DFT results

Task: estimate the r²SCAN+rVV10 result for lead metavanadate (PbV$_2$O$_6$) in No. 12.
Answer: magnetic moment 0.0 Bohr magnetons per atom